Calculated properties

Formula, Case, Functional, Remark, Result
amorphous SiO2 bearing 4.1 OH groups per square nanometer, "O atom (in ClH2OSi; bonded to H and Si; donating an H bond to O) of the adsorbed product of the step O-SiHCl2* + H2O → O-SiHCl(OH)* + HCl (earlier: SiHCl3 binds at O-H and loses Cl as HCl), coverage 0.69 per nm²", r²SCAN ΔSCF on r²SCAN+rVV10 geometries, "not checked against measurements; one small patch, and a learned potential made the glass; the surface is metastable, as it has a lower form; the product may have lower forms", "O 1s chemical shift referenced to the oxygen atom bonded to 2 H in the free H2O molecule -1.64 eV; initial-state contribution to the O 1s core-level shift relative to O bonded to 2 H in gas-phase H2O 0.47 eV; O 1s core-level shift minus its initial-state part, relative to O bonded to 2 H in gas-phase H2O -2.11 eV"
a-Al2O3-coated ZnO(11-20), O atom (bonded to 4 Al at 1.78 to 2.13 Å; 3.1 Å into the amorphous Al2O3 from the interface) in a stack, PBEsol ΔSCF on HSE06 geometries, atoms' shifts narrowly missed their lab check; one small model of the interface; includes this model's interface dipole, O 1s CLS vs. mean BE inside ZnO -0.02 eV; initial-state O 1s CLS (vs. ZnO interior average) -1.18 eV; ΔBE(O 1s) from final-state screening (vs. ZnO interior average) 1.16 eV